Calculated properties

crystal	space group	system	theory	remark	result
Pd-Ag-Au-Sn compound Pd6Ag3AuSn2	Cm, #8	-	AM05	doubtful: it includes the strain energy of another functional's geometry	formation enthalpy -0.32 eV atom⁻¹
ordered Mg0.5Cd0.5Se	P-4m2, #115	+0.75% (100) biaxial strain	PBEsol	-	calculated E_g 1.26 eV
SrSbAsO6	P312, #149	-	PET-OMAD-S+D3(BJ) (machine-learned potential)	-	B_0 107 GPa
Ca3GeO	Imma, #74	+1.5% (001) biaxial strain	r2SCAN	without LO-TO splitting	highest-frequency Γ mode without LO–TO splitting 381 cm^-1